r2SCAN+rVV10 run on 6-layer stack of BN in Ab Ca Ab Bc Ab Bc stacking, stacking written from the bottom layer up, anion sites capitalized finished: spacing between the facing atomic planes of layers 1 and 2 (from the bottom) = 3.274 Å, spacing between the facing atomic planes of layers 2 and 3 (from the bottom) = 3.260 Å, spacing between the facing atomic planes of layers 3 and 4 (from the bottom) = 3.260 Å, spacing between the facing atomic planes of layers 4 and 5 (from the bottom) = 3.260 Å, spacing between the facing atomic planes of layers 5 and 6 (from the bottom) = 3.274 Å